At the AM05 level, the (101) surface of Y5NiAu4 (space group P4/mmm) (3.4 Å film) shows a DOS within ~0.2 eV of EF of 1.270 states/eV per atom.

According to r2SCAN+SOC, a (10-10) slab of Zr2MoB6 (space group P6/mmm) (film thickness 4.6 Å) has a DOS within ~0.2 eV of EF of 0.437 states/eV per atom.

According to r2SCAN meta-GGA, ZrAg4 (space group I4/m) has a DOS within ~0.2 eV of EF of 0.396 states/eV per atom.

According to DFT-LDA, a (100) slab of Mn2Ga5 (space group P4/mbm) (film thickness 13.0 Å) has a DOS within ~0.2 eV of EF of 0.479 states/eV per atom, a spin polarization near EF of -16.83 % and a largest on-site spin moment of 2.691 Bohr magnetons.

According to DFT (PBEsol), the (110) surface of Y8C4Bi (space group C2/m) (6.9 Å film) has a DOS within ~0.2 eV of EF of 0.777 states/eV per atom.

At the MGGAC level, Zr3Cu4Al2 (space group C2/m) shows a DOS within ~0.2 eV of EF of 0.708 states/eV per atom.

At the HSE06 hybrid DFT level, a (10-10) slab of Mg3Ir2CuIn3 (space group P-62m) (film thickness 13.2 Å) (remark: doubtful) shows a DOS within ~0.2 eV of EF of 0.344 states/eV per atom.

At the DFT-LDA level, a (100) slab of Ca6ZnGa (space group I4/mmm) (film thickness 13.1 Å) shows a DOS within ~0.2 eV of EF of 0.960 states/eV per atom.

According to HSE12, a (110) slab of ordered Sr0.5Ca0.5Ga (space group Amm2) (film thickness 9.1 Å) has a DOS within ~0.2 eV of EF of 0.383 states/eV per atom.

According to HISS+SOC, the (101) surface of PtAl4Ge (space group P4/mmm) (3.4 Å film) has a DOS within ~0.2 eV of EF of 0.249 states/eV per atom.

According to DFT-LDA, a (110) film of NbRuRhAl (about 8 Å thick, with Ga for the outermost Al) has a DOS within ~0.2 eV of EF of 0.604 states/eV per atom.

At the r2SCAN meta-GGA level, a (100) slab of Ni5Ga2Si (space group I4/mmm) (film thickness 5.4 Å) shows a DOS within ~0.2 eV of EF of 0.777 states/eV per atom.

At the HISS level, a (001) slab of Ta2Pt4Ni3 (space group C2/m) (film thickness 7.5 Å) shows a DOS within ~0.2 eV of EF of 0.626 states/eV per atom.

According to DFT (PBEsol), a (110) slab of Ca2BiAs (space group P4/mmm) (film thickness 7.5 Å) has a DOS within ~0.2 eV of EF of 0.628 states/eV per atom.

At the HSEsol level, Fe4Co3 (space group R-3m) shows a DOS within ~0.2 eV of EF of 0.262 states/eV per atom, a spin polarization near EF of -18.32 % and a largest on-site spin moment of 3.210 Bohr magnetons.

At the r2SCAN meta-GGA level, a (001)-oriented film of YMnGe (~14 Å thick, indexed on the ordered crystal's axes) shows a DOS within ~0.2 eV of EF of 0.763 states/eV per atom, a spin polarization near EF of 14.94 % and a largest on-site spin moment of 3.361 Bohr magnetons.

At the r2SCAN+SOC level, a (100) slab of Hf2IrSi2 (space group P4/mbm) (film thickness 12.4 Å) shows a DOS within ~0.2 eV of EF of 0.317 states/eV per atom.

According to r2SCAN meta-GGA, a (100) slab of Pt2Sn (space group I4/mmm) (film thickness 3.9 Å) has a DOS within ~0.2 eV of EF of 0.416 states/eV per atom.

According to mTASK, a (110) slab of YScAgCu (space group P4mm) (film thickness 11.9 Å) has a DOS within ~0.2 eV of EF of 0.636 states/eV per atom.

According to r2SCAN meta-GGA, the (110) surface of V2RhPt3 (space group Pmm2) (8.7 Å film) has a DOS within ~0.2 eV of EF of 1.019 states/eV per atom.

At the DFT (PBEsol) level, a (110) slab of HfZr3CN3 (space group P4mm) (film thickness 6.9 Å) shows a DOS within ~0.2 eV of EF of 0.221 states/eV per atom.

At the DFT (PBEsol) level, a (001) slab of B1 indium monoselenide (film thickness 17.4 Å) shows a DOS within ~0.2 eV of EF of 0.425 states/eV per atom.

According to r2SCAN+rVV10, a (11-20) slab of La6Co2Pd (space group P-31m) (film thickness 13.9 Å) has a DOS within ~0.2 eV of EF of 1.048 states/eV per atom.

At the HSE06 hybrid DFT level, the (100) surface of Sc2Pd2Ga (space group Immm) (8.5 Å film) shows a DOS within ~0.2 eV of EF of 0.529 states/eV per atom.

At the r2SCAN meta-GGA level, a (100) slab of TiRhPtAu (space group I-4m2) (film thickness 5.9 Å) shows a DOS within ~0.2 eV of EF of 0.805 states/eV per atom.

At the optB86b-vdW level, a (010) slab of Nb5Te (space group Cmmm) (film thickness 20.6 Å) shows a DOS within ~0.2 eV of EF of 0.916 states/eV per atom.

At the vdW-DF-C09 level, the (010) surface of Fe2HfSi2 (space group Pbcm) (13.9 Å film) shows a DOS within ~0.2 eV of EF of 0.606 states/eV per atom, a spin polarization near EF of -2.91 % and a largest on-site spin moment of 1.279 Bohr magnetons.

At the r2SCAN meta-GGA level, the (110) surface of Co3CuAl4 (space group P4/mmm) (8.0 Å film) shows a DOS within ~0.2 eV of EF of 0.560 states/eV per atom.

According to SOGGA, a (110) slab of Heusler TiPd2Al (space group Fm-3m) (film thickness 6.6 Å) (remark: doubtful) has a DOS within ~0.2 eV of EF of 0.652 states/eV per atom.

At the HSE06 hybrid DFT level, a (100) slab of La4BBrCl4 (space group C2/m) (film thickness 8.6 Å) shows a DOS within ~0.2 eV of EF of 0.346 states/eV per atom.

At the r2SCAN meta-GGA level, a (100) slab of Tc2P3 (space group C2/m) (film thickness 10.2 Å) shows a DOS within ~0.2 eV of EF of 0.505 states/eV per atom.

According to r2SCAN+rVV10+SOC, a (11-20) slab of ordered TiW0.5Mo0.5C2 (space group R3m) (film thickness 4.6 Å) has a DOS within ~0.2 eV of EF of 0.442 states/eV per atom.